Cs2PtBr2Cl4 (space group No. 139) by PBE => calculated density 4.08 g/cm3, formation energy with respect to competing phases 2 meV atom⁻¹, E_coh per atom 2.95 eV/atom
KNiAs (space group Pnma) by r²SCAN => calculated density 3.78 g/cm3, formation energy with respect to competing phases 10 meV atom⁻¹, E_coh per atom 3.23 eV/atom, N(E_F) 0.41 per eV per atom
PbCdOCl2 (space group P21/m) by r²SCAN => calculated density 5.46 g/cm3, formation energy with respect to competing phases 2 meV atom⁻¹, E_coh per atom 3.25 eV/atom
Ta3Re2C3 (space group I4/mmm) by r²SCAN => calculated density 16.35 g/cm3, formation energy with respect to competing phases -53 meV atom⁻¹, E_coh per atom 8.29 eV/atom, N(E_F) 0.23 per eV per atom